Computed values

Q: What does r²SCAN give for ordered In0.75Al0.25P0.5Sb0.5 (space group Cmm2)?
A: The m_e* is 0.07 mₑ.

Q: What does BEEF-vdW give for Ca2FeO3 (space group Immm) (remark: not the ground state; doubtful: the gap is so narrow that the bands may be inverted)?
A: The m_e* is 2.04 mₑ.

Task: estimate the HISS result for ordered KLi2As0.5Sb0.5 (space group Pmm2).
Answer: m_e* 0.28 mₑ

Q: What does r²SCAN give for Ca3BeN2O (space group P4/mmm)?
A: The m_e* is 0.37 mₑ.

Task: estimate the PBEsol result for Ba2Cu2O3 (space group C2/m).
Answer: m_e* 0.87 mₑ

Q: What does AM05 give for ordered Cs0.5K1.5AuBi (space group Pm)?
A: The m_e* is 0.25 mₑ.

Task: estimate the LDA result for Sr2TeI2 (space group R-3m).
Answer: m_e* 0.58 mₑ

Q: What does HSE06 give for ordered ZnGe0.5Si0.5Sb0.5As1.5 (space group P1)?
A: The m_e* is 0.16 mₑ.

Q: What does r2SCAN+D3(BJ) give for Na2TlNbO4 (space group I-42m)?
A: The m_e* is 0.64 mₑ.

Q: What does vdW-DF-cx give for LiHfPdAl (space group F-43m)?
A: The m_e* is 0.90 mₑ.

Q: What does PBEsol give for TiSi4C5 (space group R3m)?
A: The m_e* is 1.08 mₑ.

Q: What does r²SCAN give for SrCaNCl (space group R-3m)?
A: The m_e* is 0.57 mₑ.

Task: estimate the r2SCAN+D3(BJ) result for ordered YHf0.5Ti0.5NO2 (space group C2).
Answer: m_e* 0.85 mₑ

Task: estimate the PBEsol result for Na4Hg4Te3Se (space group Cm).
Answer: m_e* 0.28 mₑ

Task: estimate the optB88-vdW result for TaGaOCl4 (space group C2).
Answer: m_e* 1.00 mₑ

Q: What does r²SCAN give for Cd3MgSe2Te2 (space group P3m1)?
A: The m_e* is 0.13 mₑ.

Task: estimate the rev-vdW-DF2 result for ZrSn3S4Se4 (space group P3m1).
Answer: m_e* 0.56 mₑ

Task: estimate the r²SCAN result for ordered Hg0.2Zn0.8Se0.8Te0.2 (space group Imm2).
Answer: m_e* 0.09 mₑ

Task: estimate the PBEsol result for InCdBiBr6 (space group P312).
Answer: m_e* 0.90 mₑ

Task: estimate the AM05 result for ordered AlP0.25As0.25Sb0.5 (space group P3m1).
Answer: m_e* 0.21 mₑ

Q: What does PBEsol give for CsLuSeTe (space group R3m)?
A: The m_e* is 0.41 mₑ.

Q: What does PBEsol give for CsRb2ReO4 (space group I-4) (remark: doubtful)?
A: The m_e* is 2.24 mₑ.

Task: estimate the mBEEF result for CsKS (space group F-43m).
Answer: m_e* 0.40 mₑ

Task: estimate the r²SCAN result for PbLa2TiO6 (space group R-3) (remark: doubtful).
Answer: m_e* 2.57 mₑ

Task: estimate the r2SCAN+rVV10 result for ilmenite-type CaPbO3.
Answer: m_e* 0.37 mₑ

Q: What does r²SCAN give for Cd3Zn3Se5Te (space group P3m1)?
A: The m_e* is 0.11 mₑ.

Task: estimate the PBEsol result for PbLaO2Br (space group I4mm).
Answer: m_e* 0.43 mₑ

Task: estimate the HSE06+D3(BJ) result for Al2SnSi3O11 (space group P1).
Answer: m_e* 0.68 mₑ

Q: What does r²SCAN give for Mg3GeTe4 (space group I-42m)?
A: The m_e* is 0.51 mₑ.

Q: What does BEEF-vdW give for ordered Pb2CdSe2.5Te0.5 (space group P-3m1)?
A: The m_e* is 0.17 mₑ.

Q: What does r²SCAN give for ordered AlAs0.75Sb0.25 (space group Pmm2)?
A: The m_e* is 0.25 mₑ.

Task: estimate the PBEsol result for SbPO4 (space group Cmcm).
Answer: m_e* 0.68 mₑ